At the rev-vdW-DF2 level, In2MnMgF6 (Fm-3m) shows a total magnetic moment per atom of 0.5 μB/atom.

According to r²SCAN+rVV10, manganese metasilicate (R-3) (+0.8% biaxial strain in the (0001) plane) has a total magnetic moment per atom of 0.0 μB/atom.

According to PBEsol, GdLaON (P2/m) has a total magnetic moment per atom of 1.7 μB/atom.

At the revTPSS level, Co3Ni (Pm-3m) (at 3 GPa) shows a total magnetic moment per atom of 1.4 μB/atom.

At the PBEsol+SOC level, cesium hexafluoroosmate(V) (R-3) shows a total magnetic moment per atom of 0.4 μB/atom.

At the PBEsol level, Ba3FeBi2O9 (P-3m1) (+4.5% shear strain between [11-20] and [1-100]) shows a total magnetic moment per atom of 0.2 μB/atom.

According to r2SCAN, FeRu3Al4 (P4/mmm) has a total magnetic moment per atom of 0.3 μB/atom.

According to r²SCAN+rVV10, Mn2CoAl (F-43m) (+3% biaxial strain in the (110) plane, other dimensions held) (remark: doubtful: the run may have ended in a false, metastable or unconverged electronic or spin state) has a total magnetic moment per atom of 2.0 μB/atom. In the lab, unstrained Mn2CoAl (inverse Heusler, F-43m) shows a saturation moment per atom of 0.487 μB (arc-melted).